compound	space group	system	functional	remark	total magnetic moment per cell [μB]	largest atomic spin magnetic moment [μB]
tetragonal AlGaN2	P-4m2, tetragonal	v_Al⁰ center, periodic cell with 32 atoms	r2SCAN+D3(BJ)-ATM	doubtful: the cell, or its vacuum, may be too small for this result	1	0.354
rhombohedral aluminum carbide	-	C_Al⁰ center (4-fold site), biaxial ε∥ = -1.5% on (0001), 28 atoms/cell	vdW-DF-cx	doubtful: the moment doesn't fit the electron count, so bands are partly filled on this k-mesh	0.868	0.315
trigonal AgCl6Li5	P-3m1, trigonal	S_Cl center (site 2 of 3), 1 out of 24	PBE	-	1	0.306
orthorhombic titanium orthosilicate	Pmn21, orthorhombic	As_O center (next to 1 Si and 2 Ti), doped with 12.5% arsenic	PBE	-	1	0.348
InAl3O6	R3	N substituting for O (4-fold site), 8.33% N	mBJ	-	1	0.580
B1 magnesium oxide	-	v_Mg⁰ center, periodic cell with 54 atoms	r2SCAN	-	2	0.177
Sn3SSe5	P3m1	As substituting for Se (site 5 of 5), 1 in 20	LDA	doubtful	0.335	0.139
tetragonal HfO8TiZr2	I-42m, tetragonal	Nb_Hf center, 1 out of 5	LDA+U	-	1	0.706
tetragonal N4PbSi2	I-42d, tetragonal	Sb_Pb center, 1 out of 4	PBE	doubtful	0.409	0.074
Ba3SiO5	I4/mcm	Sb substituting for Si, 1 in 4	PBEsol	-	1	0.223
SnTiS4	P-3m1	In substituting for Ti, 1 in 4	r2SCAN+D3(BJ)	doubtful	0.219	0.024
Tl3SbS3	R3m	P substituting for S, 1 in 12	PBEsol	doubtful: the moment doesn't fit the electron count, so bands are partly filled on this k-mesh	0.826	0.221
jadeite (AlNaO6Si2)	-	v_Al⁰ center, periodic cell with 40 atoms	PBEsol	-	3	0.325
monoclinic O5PTa	C2/c, monoclinic	Sn_P center, 1 out of 4	r2SCAN	-	0.999	0.695
SnGeO4	Pmn21	neutral Sn vacancy, 24-atom cell	PBE	-	3.938	0.427
MgZnO2	R-3m	Ag substituting for Zn, 1 in 7	LDA	-	0.999	0.407